Calculated properties

Formula	Case	Theory	Remark	C_Q (e²qQ/h) of ¹⁷O [MHz]	Quadrupole asymmetry parameter η
amorphous InGaZnO4 with a low mass density of 4.75 g cm⁻³	O atom (neighbours Zn at 2.01 Å (which has 3 O), Ga at 2.03 Å (3 O), In at 2.16 Å (5 O), In at 2.40 Å (6 O); 2.63 Å from the defect) at an O vacancy holding one H (charge -1; as H on metal; the missing O was bonded to 2 Ga and 1 Zn; nearest metals Zn at 1.7 Å, Ga at 1.7 Å, Ga at 2.9 Å, Ga at 3.5 Å and In at 3.8 Å)	LAK on r2SCAN geometries	such values missed their lab check; a learned potential made the glass; metals trap two of the electrons, and in HSE06 such forms are almost never as stable as charge +1	2.31	0.10